Calculations on alpha-MnSe in Fm-3m with r2SCAN meta-GGA yield a rigidity modulus of 40.9 GPa, a Young's modulus of 103 GPa, a Poisson's ratio (μ) of 0.26, a mass per unit volume of 5.58 g/cm³, an incompressibility K of 72.4 GPa and a universal elastic anisotropy (AU) of 0.03. In experiments on MnSe (Fm-3m), the density is 5.55 g/cm³ (288 K).
With r2SCAN meta-GGA, we obtain for NbHfCS in P-6m2 a rigidity modulus of 125 GPa, a Young's modulus of 309 GPa, a Poisson's ratio (μ) of 0.23, a mass per unit volume of 9.18 g/cm³, an incompressibility K of 194 GPa and a universal elastic anisotropy (AU) of 0.06.
Calculations on Au4AgNb in P4/mmm with r2SCAN meta-GGA yield a rigidity modulus of 29.9 GPa, a Young's modulus of 84.2 GPa, a Poisson's ratio (μ) of 0.41, a mass per unit volume of 15.7 g/cm³, an incompressibility K of 150 GPa and a universal elastic anisotropy (AU) of 1.4.
With r2SCAN meta-GGA, we obtain for Ga2K2Sb2O7 in P-3m1 a rigidity modulus of 22.0 GPa, a Young's modulus of 57.3 GPa, a Poisson's ratio (μ) of 0.30, a mass per unit volume of 4.04 g/cm³, an incompressibility K of 41.1 GPa and a universal elastic anisotropy (AU) of 3.3.